Calculations on a C atom (bonded to 2 H, O and C; one of 4 alike) of intact adsorbed Hf(OEt)4 on SiO$_2$ (amorphous, Si-CH$_3$ coverage 4.1 nm⁻²) (0.34 nm⁻² coverage) with PBEsol ΔSCF on r2SCAN+rVV10 geometries (remark: its lab check passed, but had no case like this; one small patch, and a learned potential made the glass) yield a core-level C 1s binding energy (from the vacuum level of the adsorbate-free surface, calibrated to one measured line) of 290.89 eV.
With PBEsol ΔSCF on r2SCAN+rVV10 geometries, we obtain for a C atom (bonded to 3 H and Si) of intact adsorbed SiMeCl3 on hydroxylated monoclinic HfO2(-111), with 2.3 terminal OH and 2.3 bridging OH per nm² (coverage 0.76 per nm²) (remark: its lab check passed, but had no case like this; at best metastable, as a reacted form is lower) a core-level C 1s binding energy (from the vacuum level of the adsorbate-free surface, calibrated to one measured line) of 289.55 eV.